Computed values

[r2SCAN with spin-orbit coupling] Pb4Te3Se (R3m, #160): Rashba coefficient of the conduction edge in r2SCAN = 1.48 eV Å, share of the conduction edge's spins on one axis in r2SCAN = 50 %, overall share of the conduction edge's spins on one axis in r2SCAN = 50 %, valley splitting of the valence edge in r2SCAN = 0.000 meV
[r2SCAN with spin-orbit coupling] Cs2SrCaBi2 (Pmc21, #26): Rashba coefficient of the conduction edge in r2SCAN = 0.05 eV Å, share of the conduction edge's spins on one axis in r2SCAN = 74 %, overall share of the conduction edge's spins on one axis in r2SCAN = 74 %, valley splitting of the valence edge in r2SCAN = 0.000 meV
[r2SCAN with spin-orbit coupling] NiZr2S4 (Cm, #8): Rashba coefficient of the conduction edge in r2SCAN = 0.10 eV Å, share of the conduction edge's spins on one axis in r2SCAN = 57 %, overall share of the conduction edge's spins on one axis in r2SCAN = 55 %, valley splitting of the valence edge in r2SCAN = 0.000 meV
[r2SCAN with spin-orbit coupling] Cs2Li2HfTe4 (C222, #21): Rashba coefficient of the conduction edge in r2SCAN = 0.09 eV Å, share of the conduction edge's spins on one axis in r2SCAN = 51 %, overall share of the conduction edge's spins on one axis in r2SCAN = 51 %, valley splitting of the valence edge in r2SCAN = 0.000 meV